Simulation summary

PBEsol + Landauer transport gives H at the Σ3 (110) twist grain boundary in bcc Mo (interstitial, 2.37 solute atoms per nm²) (remark: the same calculation in r2SCAN missed its lab check on pure metals' clean boundaries; may not be converged) a ΔRA relative to the clean boundary of 0.031 fΩ m², an ASR (area-specific resistance) of 0.772 fΩ m², an average electron reflection coefficient of 48.0 % and an area-normalised Landauer conductance, G/A of 0.6223 ×10¹⁵ S/m².